Simulation summary

HSE06 predicts that a Si vacancy holding 2 added H near the interface of SiO$_{2}$ on Si$_{0.75}$Ge$_{0.25}$(001) with the in-plane lattice of Si (3.5 Å into the Si0.75Ge0.25 from interface 1) (remark: one site in one model; one charge is only metastable; this method missed its lab check) has a thermodynamic charge transition level ε(-1/-2) referenced to the Si$_{0.75}$Ge$_{0.25}$ valence band maximum of 0.98 eV.